crystal; space group; system; method; highest power factor over relaxation time (600 K) [×10¹⁰ W/(m K² s)]; highest power factor over relaxation time (900 K) [×10¹⁰ W/(m K² s)]
C4H5LiO2; C2/c; holes; r2SCAN+SOC; 11; 12